Calculations on the W/Ge (100) interface with DFT-r2SCAN yield an interface energy E_int of 1.73 J/m².

Calculations on the PtSi/InP (100) interface with DFT-r2SCAN yield an interface energy E_int of 0.736 J/m².

Calculations on the Re/ZnTe (001) interface with DFT-r2SCAN yield an interface energy E_int of 1.81 J/m².

With DFT-r2SCAN, we obtain for Ru2Si on InGaAs2(110) an interface energy E_int of 1.06 J/m².

Calculations on Sn on GaSb(110) with DFT-r2SCAN yield an interface energy E_int of 0.351 J/m².

With DFT-r2SCAN, we obtain for the PdSi/GaSb (100) interface an interface energy E_int of 0.527 J/m².

With DFT-r2SCAN, we obtain for C49-TiSi2 on Si(001) an interface energy E_int of 1.61 J/m².

Calculations on the TiGe2/Si (111) interface with DFT-r2SCAN yield an interface energy E_int of 0.942 J/m².

Calculations on Ta on CdS(0001) with DFT-r2SCAN yield an interface energy E_int of -0.320 J/m².

Calculations on Zr5Si3 on InGaAs2(110) with DFT-r2SCAN yield an interface energy E_int of -0.114 J/m².

Calculations on the Ca/Si (100) interface with DFT-r2SCAN yield an interface energy E_int of -0.514 J/m².

Calculations on the PdCoO2/InGaAs2 (110) interface with DFT-r2SCAN yield an interface energy E_int of -1.53 J/m².

Calculations on the Ca/CdS (10-10) interface with DFT-r2SCAN yield an interface energy E_int of -5.03 J/m².

With DFT-r2SCAN, we obtain for the La/Cd2SeTe (110) interface an interface energy E_int of -4.26 J/m².

Calculations on the ZrN/GaAs (110) interface with DFT-r2SCAN yield an interface energy E_int of 1.46 J/m².

With DFT-r2SCAN, we obtain for Ca on GaP(110) an interface energy E_int of -2.66 J/m².

Calculations on K on Ga2AsSb(001) with DFT-r2SCAN yield an interface energy E_int of -0.733 J/m².

With DFT-r2SCAN, we obtain for Sb on Ge(110) an interface energy E_int of 0.443 J/m².

Calculations on the Be/InGaP2 (110) interface with DFT-r2SCAN yield an interface energy E_int of 1.60 J/m².

With DFT-r2SCAN, we obtain for the Bi/InAs (100) interface an interface energy E_int of 0.556 J/m².

With DFT-r2SCAN, we obtain for the Ag/ZnTe (110) interface an interface energy E_int of 0.665 J/m².

With DFT-r2SCAN, we obtain for Nb on BAs(110) an interface energy E_int of 0.314 J/m².

With DFT-r2SCAN, we obtain for the Ti5Ge3/Si (111) interface an interface energy E_int of 0.681 J/m².

With DFT-r2SCAN, we obtain for the W/CdTe (001) interface an interface energy E_int of 2.09 J/m².